DFT results

TASK on r2SCAN+rVV10 geometries run on a shorted capacitor of tetragonal (P4mm) PbTiO3 (001) between RuO2-ended SrRuO3(001) electrodes, 9 cation planes thick, ending in PbO, cubic perovskite SrRuO3 strained to fit the film, abrupt single-domain model (remark: not checked against measurements; the film is so thin that its interfaces distort its middle) finished: internal electric field along the film normal (positive along the polarization) = -4.2 MV/cm
r2SCAN+rVV10 run on w-AlN(0001) capacitor with NiO2-terminated LaNiO3(001) electrodes under short-circuit boundary conditions, 8 cation planes thick, cubic perovskite LaNiO3 strained to fit the film, single domain (remark: not checked against measurements; an electrode reconstructed; an interface reacted; sensitive to spin) finished: internal electric field along the film normal (positive along the polarization) = 0.7 MV/cm
RPBE on r2SCAN+rVV10 geometries run on a shorted capacitor of polar (Pca21) ZrO2 (111) between Rh(111) electrodes, 6 cation planes thick, fcc Rh strained to fit the film, abrupt single-domain model, polarization counted from cubic fluorite (remark: not checked against measurements) finished: internal electric field along the film normal (positive along the polarization) = 0.7 MV/cm
TASK on r2SCAN+rVV10 geometries run on zero-bias junction of FE Hf0.5Zr0.5O2(111) (Pca2_1) with N-terminated WN(0001) on both sides, 6 cation planes thick, ordered alloy, NiAs-type WN strained to fit the film, abrupt single-domain model, polarization counted from cubic fluorite (remark: not checked against measurements; an electrode reconstructed) finished: internal electric field along the film normal (positive along the polarization) = 4.3 MV/cm
TASK on r2SCAN+rVV10 geometries run on zero-bias MIM junction of FE Hf0.5Zr0.5O2(001) (Pca2_1) with Mo(110) on both sides, 8 cation planes thick, ordered alloy, bcc Mo strained to fit the film, abrupt single-domain model, polarization counted from cubic fluorite, with 1/6 O added for each outermost cation at its top interface, polarized toward the top interface (remark: not checked against measurements) finished: internal electric field along the film normal (positive along the polarization) = -0.6 MV/cm
PBEsol on r2SCAN+rVV10 geometries run on WSi2(110)/FE-ZrO2(001) (Pca2_1)/WSi2(110) junction at zero bias (short circuit), 8 cation planes thick, tetragonal WSi2 strained to fit the film, abrupt single-domain model, polarization counted from cubic fluorite (remark: not checked against measurements; the electrode is strained by up to 7.2%) finished: internal electric field along the film normal (positive along the polarization) = 3.5 MV/cm
PBEsol on r2SCAN+rVV10 geometries run on zero-bias MIM junction of FE Hf0.5Zr0.5O2(111) (Pca2_1) with Ru(0001) on both sides, 6 cation planes thick, ordered alloy, hcp Ru strained to fit the film, abrupt single-domain model, polarization counted from cubic fluorite, with Si in place of all the outermost cations at its top interface, polarized toward the top interface (remark: not checked against measurements; the film became distorted at an interface) finished: internal electric field along the film normal (positive along the polarization) = 2.8 MV/cm
r2SCAN+rVV10 run on a shorted capacitor of tetragonal (P4mm) KNbO3 (001) between Pd(001) electrodes, 16 cation planes thick, ending in NbO2 below and KO above, fcc Pd strained to fit the film, abrupt single-domain model, polarized toward the top interface (remark: not checked against measurements; carriers spilled into the film in r2SCAN+rVV10, so barriers and fields reflect a pinned band edge, not the interface) finished: internal electric field along the film normal (positive along the polarization) = 1.7 MV/cm
RPBE on r2SCAN+rVV10 geometries run on T-phase (P4mm) PbTiO3 (001) layer between two grounded Pt (001) contacts, 17 cation planes thick, ending in TiO2, fcc Pt strained to fit the film, abrupt single-domain model, with Zr in place of all the outermost cations at its top interface, polarized toward the top interface (remark: not checked against measurements; a band edge is near the Fermi level in r2SCAN+rVV10, so carriers may spill into the film) finished: internal electric field along the film normal (positive along the polarization) = 2.0 MV/cm
RPBE on r2SCAN+rVV10 geometries run on a shorted capacitor of polar (Pca21) HfO2 (001) between Ir(111) electrodes, 8 cation planes thick, fcc Ir strained to fit the film, abrupt single-domain model, polarization counted from cubic fluorite (remark: not checked against measurements; the electrode is strained by up to 6.4%) finished: internal electric field along the film normal (positive along the polarization) = 0.3 MV/cm
PBEsol on r2SCAN+rVV10 geometries run on zero-bias MIM junction of FE ZrO2(001) (Pca2_1) with Ti(0001) on both sides, 8 cation planes thick, hcp Ti strained to fit the film, abrupt single-domain model, polarization counted from cubic fluorite (remark: not checked against measurements; the film became distorted at an interface) finished: internal electric field along the film normal (positive along the polarization) = -0.3 MV/cm
LDA on r2SCAN+rVV10 geometries run on a shorted capacitor of polar (Pca21) Hf0.5Zr0.5O2 (001) between Ti-ended TiN(111) electrodes, 6 cation planes thick, ordered alloy, rock-salt TiN strained to fit the film, abrupt single-domain model, polarization counted from cubic fluorite (remark: not checked against measurements; the film is so thin that its interfaces distort its middle; the film became distorted at an interface) finished: internal electric field along the film normal (positive along the polarization) = -2.4 MV/cm
r2SCAN+rVV10 run on T-phase (P4mm) BaTiO3 (001) layer between two grounded Rh (001) contacts, 16 cation planes thick, ending in TiO2 below and BaO above, fcc Rh strained to fit the film, abrupt single-domain model, polarized toward the top interface (remark: not checked against measurements) finished: internal electric field along the film normal (positive along the polarization) = 1.2 MV/cm
TASK on r2SCAN+rVV10 geometries run on a shorted capacitor of polar (Pca21) Hf0.5Zr0.5O2 (001) between Nb-ended NbN(111) electrodes, 8 cation planes thick, ordered alloy, rock-salt NbN strained to fit the film, abrupt single-domain model, polarization counted from cubic fluorite (remark: not checked against measurements; an electrode reconstructed) finished: internal electric field along the film normal (positive along the polarization) = -4.5 MV/cm
LDA on r2SCAN+rVV10 geometries run on (0001)-oriented wurtzite AlN between short-circuited (110)-oriented RuAl electrodes, 8 cation planes thick, CsCl-type RuAl strained to fit the film, abrupt single-domain model (remark: not checked against measurements; the electrode is strained by up to 6.2%; an electrode reconstructed) finished: internal electric field along the film normal (positive along the polarization) = 1.6 MV/cm
PBEsol on r2SCAN+rVV10 geometries run on short-circuited Mo(110)/wurtzite Al0.67Sc0.33N(0001)/Mo(110) capacitor, 10 cation planes thick, ordered alloy with zigzag chains of the rarer cation, bcc Mo strained to fit the film, abrupt single-domain model (remark: not checked against measurements) finished: internal electric field along the film normal (positive along the polarization) = 1.6 MV/cm